Simulation summary

Compound  Space group  Case  Method  Remark  Result
Pt2Si3  P6_3/mmc  cell and coordinates from the r²SCAN meta-GGA  r²SCAN with spin–orbit coupling + Boltzmann transport with a constant relaxation time  the same calculation in r2SCAN missed its lab check on Hall coefficients for a constant mean free path  ordinary Hall coefficient R0 at 295 K in a weak field parallel to a (negative for electron-like carriers) 3.83 ×10⁻¹⁰ m³/C; 295 K low-field ordinary Hall coefficient (B along c, electrons negative, holes positive) 1.05 ×10⁻¹⁰ m³/C; direction-averaged ordinary low-field Hall coefficient RH at 295 K (negative for electrons) 2.90 ×10⁻¹⁰ m³/C
B-Ta2O5  C2/c  Y on Ta's site  HSE06 hybrid DFT  a charge may not be stable; the host's gap is unsure  transition level ε(0/−) measured from the VBM 1.16 eV; transition level ε(0/−) measured down from the CBM 3.60 eV; transition level ε(−/2−) measured from the VBM 1.18 eV; transition level ε(−/2−) measured down from the CBM 3.58 eV
nitrogen substituting for oxygen in amorphous indium gallium zinc oxide (In:Ga:Zn = 2:1:2)  -  nearest neighbors of the original O atom: Zn (1.88 Å), Ga (2.07 Å), In (2.16 Å), In (2.34 Å)  HISS  a learned potential made the glass; not checked against measurements, and a related check on crystals missed; a single hole may be bound too weakly; one site in one model  correlation energy U 0.17 eV
tungsten disilicide  I4/mmm  Ru dopant on a Si site  RPBE on r²SCAN geometries  not checked against measurements; may not be converged with the cell's size  defect formation energy of dissolved Ru, chemical potentials fixed by bulk Ru and bulk Si 2.82 eV